{"formula": "Ni3Ca2O8", "sg": "C2/m", "xc": "r2SCAN+U", "volume [Å³/atom]": 11.1}
{"formula": "PuS (plutonium monosulfide)", "sg": "R-3m", "xc": "PBEsol", "energy to lift an f electron into the empty bands, in the Hubbard-I limit [eV]": 2.4}
{"formula": "ZrTcP", "sg": "P-62m", "case": "(11-21) surface", "xc": "PET-MAD, on structures that it relaxed and DFT didn't", "remark": "on the ZrP side of (11−21), with the saddle 0.16 eV below the gas", "barrier to splitting gaseous N2 by a learned potential, which relaxed the structures [eV]": 0.00}
{"formula": "Al2Re", "sg": "I4/mmm", "xc": "r2SCAN", "largest atomic moment [μB]": 0.49, "magnetisation [T]": 0.23, "size of the spin polarisation at Fermi level [%]": 54, "lead of parallel spins over the best other order [meV per magnetic atom]": 29.9}
{"formula": "Ca2NCl (calcium nitride chloride)", "sg": "R-3m", "xc": "r2SCAN", "net magnetic moment [μB/atom]": 0.00}
{"formula": "AlGa2InSb4 at +2% strain", "xc": "PBEsol", "energy above the binaries [meV per atom]": 12.7}
{"formula": "CaSeO4·2H2O", "sg": "C2/c", "xc": "r2SCAN+rVV10", "volume [Å³/atom]": 10.7}
{"formula": "H2N–Si–Si(O)–OH dimers at +2% strain", "xc": "Quantum ESPRESSO (PBE, equivalent core)", "O 1s shift [eV]": 0.03, "Si 2p shift of the left atom [eV]": 0.46}
{"formula": "CuCs2SbBr6", "sg": "R3m", "xc": "r2SCAN+rVV10", "formation energy [eV/atom]": -1.20}
{"formula": "Ti2CuCd", "sg": "P4/nmm", "xc": "r2SCAN", "formation energy [eV/atom]": -0.10}
{"formula": "Na2PdCl6 (sodium hexachloropalladate(IV))", "sg": "P-31m", "case": "(0001) surface plane", "xc": "r2SCAN+rVV10", "semilocal ionisation energy [eV]": 8.08, "semilocal electron affinity [eV]": 6.22}
{"formula": "B2 RuZr(110) surface", "xc": "PBE", "work function [eV]": 4.14}
{"formula": "Rh2SrGe2(103) surface", "sg": "I4/mmm", "xc": "r2SCAN", "work function [eV]": 3.77}
{"formula": "K6PCl3", "sg": "R3", "xc": "HSE06", "calculated band gap [eV]": 1.02}
{"formula": "Ir2In2B", "sg": "Immm", "case": "(100) surface", "xc": "RPBE", "adsorption energy of H by RPBE [eV]": 0.02, "adsorption energy of S by RPBE [eV]": -0.81, "adsorption energy of H less that of S by RPBE [eV]": 0.83}
{"formula": "BaTa2O6", "sg": "P4/mmm", "xc": "HSE06", "calculated band gap [eV]": 3.67, "measured": "BaTa2O6 (orthorhombic): band gap = 4.1 eV"}